Simulation summary

| crystal | space group | method | hole effective mass mh* harmonically averaged over directions [m_0] |
|---|---|---|---|
| AlCs₂I₆Na | P3̄m1, trigonal | DFT (r2SCAN) | 1.125 |